Formula  Symmetry  Method  Tuned short-range exact-exchange mixing parameter [%]  Position variance ⟨r²⟩ − ⟨r⟩² of the tuning Wannier function [Å²]
ordered Cd0.75Zn0.25Te  I-42m  an optimally tuned hybrid (PBE-based)  34.2  3.60
SbSe2  C2/m  an optimally tuned hybrid (PBE-based)  23.1  3.78